dihafnium silicide [I4/mcm], ruthenium-on-hafnium substitution, 1 in 16; OFR2; DOS within ~0.4 eV of EF 0.513 states/eV per atom
YPd6Zn5 [Cmmm]; DFT-HSE06 (remark: doubtful: it includes the strain energy of another functional's geometry); formation enthalpy -0.76 eV atom⁻¹
cesium nickel trifluoride [R3m], cobalt-on-nickel substitution (site 1 of 2), 1 in 6; DFT-r2SCAN; energy of substitution 0.21 eV
PtSSe, phosphorus-on-selenium substitution (site 3 of 4) in a sheet, 1 in 12; r2SCAN+SOC (remark: doubtful: it includes the strain energy of another functional's geometry); energy of substitution 1.08 eV
Y3Ag2Si4 [C2/m]; DFT-HSE06; DOS within ~0.4 eV of EF 0.286 states/eV per atom
NbAu2 [P6/mmm], sodium-on-niobium substitution, 1 in 9; DFT-r2SCAN; DOS within ~0.4 eV of EF 0.390 states/eV per atom
IST [C2/m], chlorine-on-tellurium substitution, 1 in 10; DFT-PBEsol; energy of substitution -0.63 eV
Mg2Pt3Pd2 [C2/m]; MGGAC; DOS within ~0.4 eV of EF 0.558 states/eV per atom
InAsS3 [Immm]; HSEsol; calculated electronic band gap 1.88 eV
Pt7Ag5(001) surface [C2/m], 20.6 Å film; DFT-PBEsol; surface formation energy 1.53 J m-2
Cu3AlTe4 [I-42m], neutral aluminum vacancy, 32-atom cell; DFT-HSE06; DOS within ~0.4 eV of EF 0.542 states/eV per atom
A-site-ordered perovskite YMn3Al4O12; DFT-r2SCAN (remark: not the ground state); lattice constant a 7.166 Å
monoclinic tantalum ditelluride [C2/m]; r2SCAN+D3(BJ); Te–neighbour distance averaged over the 3 closest atoms 2.802 Å
IrCo2NiGa4(10-10) surface [R-3m], 4.7 Å film; HSEsol (remark: doubtful); workfunction 4.53 eV
Mn2FeRuNi2Ga2 [P-4m2]; DFT-PBEsol; crystallographic density Dx 9.105 g/cm^3; average nearest-neighbour interatomic distance 2.475 Å; Ru–neighbour distance averaged over the 8 closest atoms 2.526 Å; Fe–neighbour distance averaged over the 8 closest atoms 2.463 Å
ScHfAg(001) surface [Pnma], 12.0 Å film; r2SCAN+SOC; workfunction 3.78 eV
lanthanum sesquitelluride [Fddd]; DFT-PBEsol; formation enthalpy -1.48 eV atom⁻¹ [expt.: La2Te3 (I-43d): formation enthalpy = -724 kJ/mol (298 K)]
Sr2AuAg3Al4 [P-4m2], neutral helium in an interstitial position, 30-atom cell, from the pure elements; DFT-HSE06 (remark: doubtful: it includes the strain energy of another functional's geometry); E_form 1.46 eV
indium(III) sulfide [Pbam], two-dimensional crystal, 1 layer; rVV10; electron effective mass m* 0.33 m0
WAlN2(11-20) surface [P3m1], 7.5 Å film; optB86b-vdW; workfunction 3.94 eV
Y3ScO [Pm-3m], neutral Sc vacancy, 35-atom cell; DFT-r2SCAN; mean outward relaxation of the nearest neighbours around the defect 0.016 Å; maximum atomic displacement in the host lattice 0.082 Å
Pd5ZnBi [P4/mmm]; DFT-HSE06; DOS within ~0.4 eV of EF 0.316 states/eV per atom
VRuGa [I4mm], tungsten-on-vanadium substitution, 1 in 9; MACE-MPA-0 (machine-learned potential); energy of substitution 0.91 eV
Zr4Co7Ge3Si3 [R3m], neutral cobalt on the zirconium site (13-fold site), 34-atom cell, from the pure elements; optPBE-vdW (remark: doubtful: it includes the strain energy of another functional's geometry); E_form 2.36 eV
Ni2AgTe3 [P-3m1]; r2SCAN+rVV10; DOS within ~0.4 eV of EF 0.316 states/eV per atom
Y2CuGe6 [Amm2]; DFT-PBEsol; volume per atom 18.9 A^3/atom
Ba2NdCu2NbO8 [P4/mmm], potassium-on-barium substitution, 1 in 4; SOGGA (remark: doubtful: it includes the strain energy of another functional's geometry); energy of substitution 3.14 eV
In3Ga2As5 [C2], (100) surface, 18.7 Å film; DFT-PBEsol; conduction band minimum below the vacuum level 3.84 eV
Mn3Pt(311) surface [Pm-3m], 6.5 Å film; DFT-HSE06 (remark: doubtful); workfunction 3.97 eV
SrCa2Zn2 [C2/m], barium-on-strontium substitution, 1 in 5; r2SCAN+SOC; DOS within ~0.4 eV of EF 0.808 states/eV per atom
Y2Sb(001) surface [Pnma], 14.4 Å film; DFT-PBEsol; surface formation energy 1.04 J m-2
silver(I) dichromate [P-1], tungsten-on-chromium substitution (site 1 of 2), 1 in 8; DFT-r2SCAN (remark: doubtful: the cells may differ in a second way, such as a distortion that only some of them made, so their differences needn't come from the stated change); volume change per atom 9.342 %